Computed values

r2SCAN+rVV10 predicts that a B atom (bonded to 3 H, and to O of the surface) of intact adsorbed BH3 on a-SiO2 (4.1 OH/nm²) (θ = 0.69 nm⁻²) (remark: one small patch, and a learned potential made the glass; the surface is metastable, as it has a lower form; at best metastable, as a reacted form is lower) has a shortest bond length B-H of 1.20 Å, a longest bond length B-H of 1.23 Å, a bond length B-O (to the surface) of 1.65 Å and a height above the adsorbate-free surface's top heavy atom of 1.2 Å.
r2SCAN+rVV10 gives a B atom (in B2H5; bonded to 4 H and B) of reacted B2H6 (split into B2H5 (on O) and H (on Ga)) on amorphous InGaZnO4 with 6.9 OH per nm² (coverage 0.86 per nm²) (remark: one small patch, and a learned potential made the glass; the surface is metastable, as it has a lower form; other products may be lower) a shortest bond length B-H of 1.19 Å, a longest bond length B-H of 1.28 Å, a bond length B-B of 1.79 Å and a height above the adsorbate-free surface's top heavy atom of 1.6 Å.